Simulation summary

compound  symmetry  case  theory  remark  result
Fe3Ge  Pm-3m, no. 221  Sn incorporated on the Fe sublattice (SnFe), with 16.7% tin  LDA (VWN)  -  density of states within about 0.4 eV of the Fermi energy 0.906 states/eV per atom; spin polarization ratio near the Fermi energy 8.83 %; net spin magnetisation per cell 3.877 μ_B; largest atomic spin magnetic moment 2.514 μ_B
ZrMoSeTe3  P3m1, no. 156  P incorporated on the Te sublattice (PTe) (site 3 of 3), sublattice concentration 1/12  r2SCAN+SOC  -  density of states within about 0.4 eV of the Fermi energy 0.305 states/eV per atom
Ca8Mg2In  Imm2, no. 44  -  GGA-PBEsol  -  density of states within about 0.4 eV of the Fermi energy 0.935 states/eV per atom
TaMo2S3Se3  Cm, no. 8  neutral Se self-interstitial (Se_i), 27-atom simulation cell  r2SCAN+SOC  -  density of states within about 0.4 eV of the Fermi energy 0.212 states/eV per atom
SrZn  Pnma  neutral Zn vacancy, 32-atom cell  r²SCAN  -  density of states within about 0.4 eV of the Fermi energy 0.828 states/eV per atom
TaTiRu6  Pmm2, no. 25  -  GGA-PBEsol  -  density of states within about 0.4 eV of the Fermi energy 1.080 states/eV per atom; highest phonon frequency at q = 0 for the cell used in the calculation 239.1 1/cm
Ca5Mg  P-62m, no. 189  neutral Mg vacancy defect (VMg), 36-atom simulation cell  r2SCAN+D3(BJ)-ATM  -  density of states within about 0.4 eV of the Fermi energy 1.067 states/eV per atom
CaPt2AuO6  C2/m, no. 12  Cl incorporated on the O sublattice (ClO) (3-fold site), sublattice concentration 1/18  HSE  doubtful: the average over energy may be far from the value at the Fermi level itself, and can even change the other way  density of states within about 0.4 eV of the Fermi energy 0.116 states/eV per atom
YZrN2  R-3m, no. 166  Hf incorporated on the Zr sublattice (HfZr), sublattice concentration 1/7  HISS  -  density of states within about 0.4 eV of the Fermi energy 0.173 states/eV per atom
MgTi2Pd4Zn  R-3m, no. 166  neutral Ti vacancy defect (VTi), 32-atom simulation cell  HSE  -  density of states within about 0.4 eV of the Fermi energy 0.605 states/eV per atom
ZrMoN2  Pnma, no. 62  -  HSEsol  -  density of states within about 0.4 eV of the Fermi energy 0.214 states/eV per atom
1T-HfTe2  P-3m1  Al substituting for Hf, 1 in 9  HSE  -  density of states within about 0.4 eV of the Fermi energy 0.162 states/eV per atom
Mg2Au3Bi  P4/mmm, no. 123  As incorporated on the Bi sublattice (AsBi), sublattice concentration 1/4  r²SCAN  -  density of states within about 0.4 eV of the Fermi energy 0.358 states/eV per atom
La3YNi8  Cm, no. 8  neutral Ni vacancy defect (VNi) (site 4 of 4), 36-atom simulation cell  BEEF-vdW  -  density of states within about 0.4 eV of the Fermi energy 0.712 states/eV per atom
LaPdGa  P-6m2, no. 187  -  optB88-vdW  -  density of states within about 0.4 eV of the Fermi energy 0.760 states/eV per atom
LaScAl4  Pmma  Cd substituting for Al (site 1 of 3), 1 in 16  r²SCAN  -  density of states within about 0.4 eV of the Fermi energy 0.549 states/eV per atom